RuVO3 in #161 was studied in SevenNet-0 (machine-learned potential) (remark: not the ground state; doubtful: it relaxed to a cell whose proportions differ from the given one's by over 8%), where its atomic volume equals 11 Å³/atom.
rock-salt HfC ((110) plane strained biaxially by +3%, remaining dimensions unchanged) was studied in MACE-MPA-0 (machine-learned potential), where its energy relative to the unstrained structure equals 45.02 meV per atom and its avg. in-plane stress (+ = tension) equals 17.32 GPa.